Simulation summary

Within r2SCAN+rVV10, a V_O–Cl pair near the amorphous HfO2/1L WS2 heterointerface (1.1 Å into the amorphous HfO2 from interface 1) (remark: one site in one model; the defect moves or rebonds away from this site; a lower structure may be missing; not checked against measurements) is found to have a binding energy (positive if bound) relative to a free Cl atom (Fermi level at the VBM of monolayer WS2) of 1.92 eV, a binding energy (positive if bound) relative to a free Cl atom (Fermi level at mid-gap of monolayer WS2) of 2.77 eV and a binding energy (positive if bound) relative to a free Cl atom (Fermi level at the CBM of monolayer WS2) of 3.63 eV.
Within r2SCAN, a V_O–Cl complex near the Al2O3/cation-terminated In0.5Ga0.5As(001) interface (0.1 Å into the In0.5Ga0.5As from interface 1, the upper cation-terminated (001) face of In0.5Ga0.5As against Al2O3) (remark: one site in one model; includes a wider rearrangement of the stack; its depth differs with its charge; not checked against measurements) is found to have a binding energy (positive if bound) relative to a free Cl atom (charge 0 before and after) of 2.01 eV and a binding energy (positive if bound) relative to a free Cl atom (charge -1 before and after) of 4.70 eV.